Computed values

## ordered Hf0.5Zr0.5O2 in Pc, Al(Zr)-Y(Hf) pair, polar orthorhombic phase, Hf and Zr in alternate (001) planes, charge 0, atom: Y with 8 O at 2.18 to 3.01 Å, part of the defect
HSE06 ΔSCF on r²SCAN geometries results
remark: such values missed their lab check, which had only other elements
Y 3d core-level binding energy shift relative to substitutional Y on the Hf site in charge state -1: 0.37 eV